First-principles data

According to HSE06 + SOC, conduction electrons in orthorhombic SrGeOSe2 [P2_12_12_1, no. 19] has a highest power factor over relaxation time (with a coefficient of at least 100 microvolt per K, 900 K) of 12 ×10¹⁰ W/(m K² s).
According to r2SCAN with HSE06 band edges, the interface between CuTe and GaN (000-1) (remark: this method failed its lab check) has an electron barrier of 2.08 eV and a hole barrier of 1.08 eV.